bare Re(0001) facet, reaction WCl5 → WCl4* + Cl* (dissociative adsorption), cell cross-section 1.05 nm² parallel to the surface / r²SCAN+rVV10 / q_Bader of the reacting W atom at the TS: 1.57 e / q_Bader of the reacting Cl atom at the TS: -0.54 e